Computed values

ZrS<sub>2</sub>, isolated sheet, +1% biaxial strain in its plane / MACE-MPA-0 (machine-learned potential) / energy relative to the unstrained cell: 2.070 meV/atom / mean in-plane stress, positive in tension: 0.820 N/m
Zr<sub>2</sub>TaNbN<sub>4</sub> in Pmm2 / PBEsol / lattice constant a: 3.044 Å / lattice constant b: 5.467 Å / lattice constant c: 5.292 Å / density: 9.658 g/cm³ / mean distance to the nearest neighbour: 2.208 Å
BaAl<sub>2</sub>ZrO<sub>6</sub> in R32 / r²SCANh / calculated band gap: 4.3 eV
VNbCN in R3m, -2.4% biaxial strain in the (0001) plane / MACE-MPA-0 (machine-learned potential) / energy relative to the unstrained cell: 14.66 meV/atom / mean in-plane stress, positive in tension: -9.871 GPa
Ga<sub>3</sub>P<sub>2</sub>As in P3m1, +4.5% shear strain between [11-20] and [0001] / PBEsol / mean distance to the nearest neighbour: 2.364 Å / shortest distance from Ga to its first shell of neighbours: 2.352 Å / longest distance from Ga to its first shell of neighbours: 2.447 Å
LaYAl2O6 in Imm2, +1% biaxial strain in the (001) plane / PBE / calculated band gap: 4.2 eV
MgCdSn<sub>2</sub>O<sub>6</sub> in R3 / PBEsol / mean electron effective mass: 0.22 electron masses
TiSiC<sub>2</sub> in P3m1 / r2SCAN / calculated band gap: 1.4 eV